At the LDA level, a sheet of Po3Bi2 (bilayer, parallel stacking, Po above subsurface Po) shows an E_vac − E_CBM of 4.75 eV.
At the r2SCAN+D3(BJ) level, a sheet of Te2As2S (two layers, parallel, Te over Te) shows an E_vac − E_CBM of 3.92 eV.
According to rev-vdW-DF2, a sheet of PbAt2 (two layers, turned 180°, At over Pb) has an E_vac − E_CBM of 4.11 eV.
At the r2SCAN+D3(BJ) level, a sheet of ordered In0.5Ga0.5Se (remark: doubtful) shows an E_vac − E_CBM of 4.03 eV.
According to r2SCAN+D3(BJ), a sheet of Mg2Ga2S5 (bilayer, one layer rotated by 180°, S directly above S) has an E_vac − E_CBM of 3.83 eV.
At the LDA level, a sheet of GaTeSiAs (remark: doubtful) shows an E_vac − E_CBM of 4.36 eV.
At the HSE12s level, a sheet of CaTlSCl (remark: doubtful) shows an E_vac − E_CBM of 4.08 eV.
According to r2SCAN+D3(BJ), a sheet of ordered Ga0.5Al0.5Se0.5S0.5 (parallel-stacked bilayer, Se on top of Se) (remark: doubtful) has an E_vac − E_CBM of 3.34 eV.
At the HSE06+D3 level, a sheet of NiO2 (two layers, parallel, O over Ni) shows an E_vac − E_CBM of 6.80 eV.
According to HSE12s, a sheet of Sb2S2Te (bilayer, parallel stacking, S over Te) has an E_vac − E_CBM of 4.78 eV.
According to vdW-DF3-opt2, a sheet of SiP has an E_vac − E_CBM of 4.62 eV.
According to HSE12, a sheet of MgSnSi2O6 (remark: doubtful) has an E_vac − E_CBM of 0.69 eV.